t-ZrO2 (100) slab in vacuum (P42/nmc, 8 cation layers), indices based on a 3.6 × 3.6 × 5.2 Å unit cell, 2×1 in-plane supercell, no adsorbates / r2SCAN+rVV10 (remark: this method missed its lab check; it may have no barrier to the lower form; only metastable) / interlayer relaxation between cation layers 7 and 8 relative to the bulk (numbered from the surface with the higher vacuum level) -16.2 %
slab model of the orthorhombic Pca21 Hf0.5Zr0.5O2 (011) surface (free-standing, 8 cation layers), polar axis c, Hf and Zr in alternate planes, with 1 × (O added as a peroxide) on each face per 37 Å² cell, faces named by its polarization as cut / r2SCAN+rVV10 (remark: not checked against measurements; the film left that phase as it relaxed, and what it became depends on the search) / (d_7,8 − d_bulk)/d_bulk for cation planes numbered from the +P face -35.3 %